Calculated properties

LDA gives Al3 In3 S1 Se1 Te4 (Cm) (remark: doubtful: it includes the strain energy of another functional's geometry) a formation energy from the elements of -0.38 eV per atom.

MACE-MPA-0 (machine-learned potential) gives Zn3Al4Ga (R-3m) a formation energy from the elements of 0.02 eV per atom.

PBEsol predicts that Pb4 S1 Se3 Sn1 Te1 (Pm) has a formation energy from the elements of -0.46 eV per atom.

PET-OMat-S (machine-learned potential) gives Al1 As2 In2 Sb1 (Cm) a formation energy from the elements of -0.22 eV per atom.

MACE-MPA-0 (machine-learned potential) predicts that Nb4 V1 W3 (Cmmm) has a formation energy from the elements of -0.02 eV per atom.

PBEsol predicts that Li6 Nb1 O8 Ta1 (Pm) has a formation energy from the elements of -2.51 eV per atom.

RPA@r2SCAN predicts that C1 Hf3 (P6322) has a formation energy from the elements of -0.43 eV per atom.

PET-MAD-S 1.6 (machine-learned potential) predicts that Hf1 Pd2 Zr3 (P4mm) has a formation energy from the elements of -0.50 eV per atom.

r2SCAN gives B2 N1 P1 (Pmc21) a formation energy from the elements of -0.40 eV per atom.

LDA predicts that Cr12 Si3 Sn1 (Fm-3) (remark: doubtful: it includes the strain energy of another functional's geometry) has a formation energy from the elements of -0.22 eV per atom.

HSE06 gives Au3 Ga2 Pd3 Sr2 (C2/m) (remark: doubtful: it includes the strain energy of another functional's geometry) a formation energy from the elements of -0.66 eV per atom.

rev-vdW-DF2 predicts that Zr2TaSe5Te (Cm) (remark: doubtful: it includes the strain energy of another functional's geometry) has a formation energy from the elements of -1.11 eV per atom.

PET-OMAD-S+D3(BJ) (machine-learned potential) predicts that LiAgHgSnS3Te (P1) has a formation energy from the elements of -0.47 eV per atom.

HSE06 gives As4 Be1 Mg1 Sn2 (I-4) a formation energy from the elements of -0.31 eV per atom.

PBEsol gives TaNbNi10 (P-1) a formation energy from the elements of -0.23 eV per atom.

MACE-MPA-0 (machine-learned potential) gives B5 In2 N7 (Cm) a formation energy from the elements of -0.46 eV per atom.

PET-OMat-S (machine-learned potential) predicts that Ca2 Se3 Si1 Te1 (Amm2) has a formation energy from the elements of -1.08 eV per atom.

r2SCAN+D3(BJ) predicts that Al1 Mg3 Zn1 (C2/m) has a formation energy from the elements of 0.03 eV per atom.

PBEsol gives Ga1 Ge1 Mn4 (Cmcm) a formation energy from the elements of 0.00 eV per atom.

PBEsol predicts that Al1 Pt8 (I4/mmm) has a formation energy from the elements of -0.33 eV per atom.

PBEsol predicts that Al1 Ga1 Se4 Zn1 (Imma) has a formation energy from the elements of -0.65 eV per atom.

r2SCAN predicts that Li4SnSiS6 (P1) has a formation energy from the elements of -1.15 eV per atom.

SevenNet-0+D3(BJ) (machine-learned potential) predicts that Sb1 Se3 Si1 (R-3) has a formation energy from the elements of -0.38 eV per atom.

SG4 gives Pd4Ag3AuZn2 (Amm2) a formation energy from the elements of -0.30 eV per atom.

LDA predicts that Ag1 In1 Mg2 Se4 (I-42m) (remark: doubtful: it includes the strain energy of another functional's geometry) has a formation energy from the elements of -0.78 eV per atom.

r2SCAN gives Hf1 O12 Sc6 Zr1 (Pm) a formation energy from the elements of -3.68 eV per atom.

HSE06 predicts that SrGaN (P4/nmm) (remark: doubtful: it includes the strain energy of another functional's geometry) has a formation energy from the elements of -0.59 eV per atom.

r2SCAN predicts that Ir1 Pd2 Te6 (P-31m) has a formation energy from the elements of -0.35 eV per atom.

LDA gives SrAl (P63/mmc) (remark: doubtful: it includes the strain energy of another functional's geometry) a formation energy from the elements of -0.18 eV per atom.

r2SCAN+SOC gives Mg2La8In (C2/m) a formation energy from the elements of -0.17 eV per atom.

GAM gives Ag2 Cd1 Ge1 Se3 Te1 (Cm) (remark: doubtful: it includes the strain energy of another functional's geometry) a formation energy from the elements of -0.21 eV per atom.

HSE06 gives Sn1 Zr2 (Pnma) (remark: doubtful: it includes the strain energy of another functional's geometry) a formation energy from the elements of -0.55 eV per atom.